Calculated properties

Within r²SCAN, La6In2Ge [P-62m] is found to have a total magnetic moment per atom of 0.46 μ_B/atom.

melilite-type Ba₂CoSi₂O₇ was studied in r2SCAN+U, where its total magnetic moment per atom equals 0.00 μ_B/atom.